Simulation summary

r2SCAN molecular dynamics gives one impact of a neutral 25 eV Ne atom on initially clean buckled-dimer Si(100)-p(2×2) with 13.5 F atoms added per nm² (incidence: normal, impact parameters: 0.72 Å (F, 1.0 Å above origin) and 1.81 Å (Si, 0.2 Å below origin), slab temperature: 0 K, depth origin: topmost host atom, positive downward) (remark: one trajectory, not a mean) a lattice kinetic energy of the slab at time 27.4 fs of 9.80 eV, a lattice kinetic energy of the slab at time 34.4 fs of 7.35 eV, a lattice kinetic energy of the slab at time 51.6 fs of 8.72 eV, a lattice kinetic energy of the slab at time 80.6 fs of 8.57 eV, a lattice kinetic energy of the slab at time 121.5 fs of 9.14 eV and a lattice kinetic energy of the slab at time 148.1 fs of 8.54 eV.

r2SCAN molecular dynamics predicts that one impact of a neutral 25 eV Ar atom on aminated monoclinic HfO2(001), with 3.8 bridging NH2 and 3.8 bridging OH per nm², after adding 3.8 HF per nm² (incident along the normal, on a line that passes 0.12 Å from F 0.3 Å above the top and 1.94 Å from Hf 0.8 Å below the top, slab at 0 K, depths below the host's highest atom, negative above it) (remark: the total energy wasn't well conserved; one trajectory, not a mean) has a lattice kinetic energy of the slab at time 70 fs of 8.01 eV, a lattice kinetic energy of the slab at time 110.5 fs of 9.12 eV, a lattice kinetic energy of the slab at time 160 fs of 8.10 eV, a lattice kinetic energy of the slab at time 184 fs of 10.68 eV, a lattice kinetic energy of the slab at time 206.5 fs of 10.22 eV and a lattice kinetic energy of the slab at time 251.5 fs of 8.19 eV.

r2SCAN molecular dynamics predicts that one impact of a neutral 50 eV Ar atom on α-quartz SiO2(0001) with 9.7 geminal silanols per nm² after 9.7 OH per nm² were exchanged for F (incident at 0° to the surface normal, trajectory 1.19 Å from F (height 1.3 Å above the top) and 1.39 Å from a top-level Si, 0 K slab, depth zero at the host's highest atom and increasing inward) (remark: one trajectory, not a mean) has a lattice kinetic energy of the slab at time 0.8 fs of 0.00 eV, a lattice kinetic energy of the slab at time 5 fs of 0.00 eV, a lattice kinetic energy of the slab at time 9.2 fs of 0.02 eV, a lattice kinetic energy of the slab at time 13.5 fs of 0.75 eV, a lattice kinetic energy of the slab at time 18.2 fs of 6.34 eV and a lattice kinetic energy of the slab at time 23.2 fs of 10.91 eV.